Computed values

formula, space group, theory, bulk elastic modulus [GPa]
LiBa4Ta3O12, Im-3m, DFT (r2SCAN), 137
MgHfIr2, Fm-3m, DFT (PBEsol), 204
tetragonal Pt5ZnSi, P4/mmm, DFT (r2SCAN), 227
tetragonal Ta2Au, P42/mnm, DFT (r2SCAN), 219
Sr16LaSc7W8O48, P-1, r2SCAN+U, 157
orthorhombic GdRhZn, Pnma, r2SCAN+rVV10, 110
tetragonal SrNi2Ge2, I4/mmm, DFT (r2SCAN), 71
L12 La3In, Pm-3m, r2SCAN+rVV10, 39
cubic Zr3Ni6Al2, Im-3m, DFT (r2SCAN), 158
orthorhombic Er3Cu4Si4, Immm, DFT (r2SCAN), 120
tetragonal FeIr3, I4/mmm, DFT (r2SCAN), 313
BiRuTe, P21/c, r2SCAN+rVV10, 112
tetragonal Sc4SnTe3, I4/mmm, r2SCAN+rVV10, 68
triclinic Cu8FeGa7O16, P1, DFT (r2SCAN), 107
monoclinic Y4HfN5, C2/m, DFT (r2SCAN), 187
tetragonal CuHg3Se4, I-42m, r2SCAN+rVV10, 59
monoclinic Mn6BP, C2, DFT (r2SCAN), 99
rhombohedral Sn8Te7S, R3m, r2SCAN+rVV10, 38
tetragonal Ca2AuGa7, P4mm, DFT (r2SCAN), 68
monoclinic BaZn(SeO3)2, P21/c, DFT (r2SCAN), 32
rhombohedral GaAlAsP, R3m, r2SCAN+rVV10, 83
triclinic Ga24ReB7N32, P1, DFT (r2SCAN), 204
C15 CaPd2, -, DFT (r2SCAN), 105
CuHgInTe3, Cm, r2SCAN+rVV10, 48